First-principles data

## Nb4AuC2Sb in P-6m2, hexagonal
r2SCAN results
remark: metallic, and in good metals electrons carry most of the heat
ratio of bulk modulus to shear modulus: 2.16
longitudinal elastic wave velocity (vl): 5.62 km/s
speed of sound (transverse waves): 3.01 km/s
mean sound velocity vm: 3.36 km/s
Debye temperature: 401 K
theoretical minimum κL: 1.0 W m⁻¹ K⁻¹

## Zr3SiO in Cmcm, orthorhombic
r2SCAN results
remark: metallic, and in good metals electrons carry most of the heat
ratio of bulk modulus to shear modulus: 1.75
longitudinal elastic wave velocity (vl): 6.69 km/s
speed of sound (transverse waves): 3.81 km/s
mean sound velocity vm: 4.23 km/s
Debye temperature: 495 K
theoretical minimum κL: 1.2 W m⁻¹ K⁻¹

## Ba3SrB24 in P4/mmm, tetragonal
r2SCAN results
remark: metallic, and in good metals electrons carry most of the heat
ratio of bulk modulus to shear modulus: 1.13
longitudinal elastic wave velocity (vl): 8.95 km/s
speed of sound (transverse waves): 5.70 km/s
mean sound velocity vm: 6.27 km/s
Debye temperature: 840 K
theoretical minimum κL: 2.3 W m⁻¹ K⁻¹

## C10H6N4O5Zn in P-1
r²SCAN+rVV10 results
ratio of bulk modulus to shear modulus: 2.18
longitudinal elastic wave velocity (vl): 4.98 km/s
speed of sound (transverse waves): 2.65 km/s
mean sound velocity vm: 2.97 km/s
Debye temperature: 422 K
theoretical minimum κL: 1.3 W m⁻¹ K⁻¹